According to rSCAN, AlGeP (space group P3m1) has a hole mass (harmonic mean over directions) of 0.180 m_e and a median energy of the optical transitions of 4.561 eV. At the HSE level, orthorhombic PdPt6Fe (space group Pmm2) (fixed FeCo6Pd cell) shows a computed band gap of 0.00 eV. At the r²SCAN level, triclinic Ga2Zn3CdAg2S8 (space group P1) (at 8 GPa) shows a mean electron effective mass of 0.20 electron masses. At the GGA-PBEsol level, tetragonal WHfO4 (space group P4/nmm) ((001) plane strained biaxially by +2%) shows a volume of 10.5 Å³ per atom.